Simulation summary

Mo4S3Se4Te in Pm, As incorporated on the Se sublattice (site 4 of 4), substituted fraction x = 1/8 / SevenNet-0+D3(BJ) (machine-learned potential) / substitutional energy 0.88 eV
ZrS2, As substituting for S in a sheet, under +1% of biaxial strain in its plane, 7.14% As / GGA-PBE (remark: doubtful) / theoretical max. energy gap near EF 0.923 eV
HfTiB2 in P21/m, neutral O interstitial, 32-atom cell / GGA-PBE / maximum host-atom displacement Δr_max 0.367 angstrom
Cs3RbBr2I2 in R-3m, neutral I vacancy defect, 32-atom host supercell / GGA-PBEsol / net μ_spin per cell 0.926 Bohr magnetons / highest spin moment of any atom 0.017 Bohr magnetons
CdZnSe2 in R3m / PET-OMAD-S+D3(BJ) (machine-learned potential) / cell volume per atom 24.4 A^3/atom
Mg6SiSnGe(100) surface in Imm2, 4.6-Å-thick slab / GGA-PBEsol (remark: doubtful: it includes the strain energy of another functional's geometry) / E_surf 0.69 J/m2
SnGeO4 in Cmmm, (100) surface, 6.5 Å film / RPBE / CBM depth below vacuum 6.70 eV
scheelite HfGeO4, neutral Hf antisite on the Ge site, 24 atoms per supercell, pure elements as reference / RPBE (remark: doubtful: it includes the strain energy of another functional's geometry) / ΔEf -5.32 eV
Au in Im-3m, (110) surface, 4.6 Å film / GGA-PBEsol / E_surf 1.07 J/m2 [experiment: Au (fcc, Fm-3m): mean surface energy 1.4 J/m² (solid surface tension)]
Ba2N(10-11) surface in R-3m, 10.1-Å-thick slab / WC (remark: doubtful: it includes the strain energy of another functional's geometry) / E_surf 0.29 J/m2
Cu2GaAlS4 in I-4, Ge incorporated on the Al sublattice, substituted fraction x = 1/4 / PET-OMat-S+D3(BJ) (machine-learned potential) / substitutional energy 2.69 eV
HfZrNbN3(100) surface in P2_1/m, 11.2-Å-thick slab / GGA-PBE / avg. NN distance rNN 2.147 angstrom / distance between the top and bottom atomic planes of the slab 9.816 angstrom / min. internuclear distance 2.031 angstrom
2H-WTe2, freestanding sheet, 2 ML / DFT-LDA / ionization potential 4.75 eV
InGa2Se3 in Cm / rev-vdW-DF2 / cell volume per atom 26.5 A^3/atom
SrBi2O6(11-20) surface in P-31m, 11.1-Å-thick slab / r²SCAN / theoretical band gap Eg 1.32 eV [experiment: bulk SrBi2O6 (P-31m): optical gap 2.0 eV (diffuse reflectance)]
CoPtCu(11-20) surface in P3m1, 4.0-Å-thick slab / GGA-PBEsol / net magnetization 0.78 μB per atom
WMoS4 in Pm, freestanding sheet, 2 ML / PBE+D3(BJ) (remark: doubtful) / CBM depth below vacuum 4.16 eV
LiCrS2 in C2/m / GGA-PBEsol / lattice parameter along the a axis 5.819 angstrom / cell parameter along the b axis 3.444 angstrom / unit cell dimension c 5.954 angstrom
Zr4TaC5 in I4/mmm, (110) surface, 6.9 Å film / GGA-PBEsol / avg. NN distance rNN 2.241 angstrom / distance between the top and bottom atomic planes of the slab 4.684 angstrom / min. internuclear distance 2.073 angstrom
ScAl2InN4 in Pmmm / B3LYP / theoretical band gap Eg 3.55 eV
Si4C2SnGe in I-4 / DFT-LDA / cell volume per atom 15.3 A^3/atom
Fe8Co5Ni3 in P2/m, Ga substituting for Co (next to 1 Co, 8 Fe and 3 Ni), 1 in 10 / GGA-PBEsol / N(E) within ~0.4 eV of EF 1.103 states/eV per atom / spin polarization around the Fermi energy -19.49 % / net μ_spin per cell 54.82 Bohr magnetons / highest spin moment of any atom 2.434 Bohr magnetons
ZrTaC2(110) surface in P4/mmm, 9.2-Å-thick slab / DFT-LDA / WF 3.81 eV
Al7SnTe2Se2S4 in Cm, far configuration / r2SCAN+rVV10 / theoretical max. energy gap near EF 0.571 eV / theoretical E_gap (HOMO-LUMO) 0.571 eV
WMoTe4 in Cm / rVV10 / cell volume per atom 26.7 A^3/atom
RuAl in R-3m, neutral Ru vacancy defect, biaxially strained by -1.5% in the (111) plane, cell of 32 atoms / GGA-PBEsol / average outward breathing displacement of the defect's nearest neighbours -0.006 angstrom / maximum host-atom displacement Δr_max 0.021 angstrom
TiSe(100) surface in Pnma, 9.6-Å-thick slab / GGA-PBE / WF 4.61 eV
Fe3C2(110) surface in I4/mmm, 4.0-Å-thick slab / GGA-PBE / WF 4.86 eV
GeSi2C2Sn(11-20) surface in P3m1, 5.2-Å-thick slab / PBE+D3(BJ) / ionization potential 4.58 eV
GaAl2N3 in P3m1, Hg incorporated on the Al sublattice (site 3 of 4), substituted fraction x = 1/16 / GGA-PBEsol / lattice parameter along the a axis 3.148 angstrom / unit cell dimension c 15.38 angstrom / mean dopant-site bond length (CN = 4) 2.186 angstrom / relative variation of the volume per atom 2.116 %
As4Sb4Se5STe6 in P-1 / PET-OMat-S+D3(BJ) (machine-learned potential) / compression modulus 36 GPa
SnSi3O8 in Pmmm, Sb incorporated on the Si sublattice (site 1 of 3), substituted fraction x = 1/9 / PBE+D3(BJ) (remark: doubtful: it includes the strain energy of another functional's geometry) / substitutional energy 6.38 eV